1. Hg2Ag2KF7 (#44): r²SCAN shifted to the HSE06 gap refractive index along the a axis at 589 nm 1.80, refractive index along the b axis at 589 nm 1.82, n (E ∥ c, λ = 589 nm) 1.80
2. CaTiGeO5 (C2/c): r²SCAN ratio of bulk modulus to shear modulus 3.34, longitudinal speed of sound 6.45 km/s, transverse sound velocity 2.99 km/s, average sound speed v_avg 3.36 km/s, Debye temperature (Θ_D) 436 K, minimum phonon thermal conductivity 1.3 W/m·K
3. Pd2ScY2 (#127): r²SCAN CIE 1976 lightness 79, CIE 1976 a* coordinate -3, CIELAB b* 13, CIELAB chroma C* 14
4. YLaS3 (#11): r²SCAN+rVV10 effective mass of electrons 0.54 m_e